Formula; Case; Functional; Remark; A_iso(1H) of the atom with the highest spin population, q = 0 [MHz]
near-interface H interstitial at Al₂O₃ on GaN(0001); 5.1 Å into the GaN from interface 2, the N face, (000-1), of GaN against Al2O3, bonded to 1 N at charge +1, bonded to 3 Ga at charge -1; DFT-HSE06; "one site in one model; this method missed its lab check"; 1179.6